F6 Fe1 Mo1 Tl1 (space group #119); r2SCAN+U; density 5.45 g/cm³; energy above competing phases 20 meV/atom
Au1 Ge4 K3 (space group #59); DFT (r2SCAN); density 4.13 g/cm³; energy above competing phases -53 meV/atom; cohesive energy 3.00 eV/atom
CoNi3As4 (space group P63/mmc); DFT (r2SCAN); density 7.96 g/cm³; cohesive energy 4.03 eV/atom; states at Fermi level 0.49 per eV per atom
CaCu3Ti4O12 (space group Im-3); DFT (r2SCAN); density 5.06 g/cm³; energy above competing phases 8 meV/atom; cohesive energy 5.91 eV/atom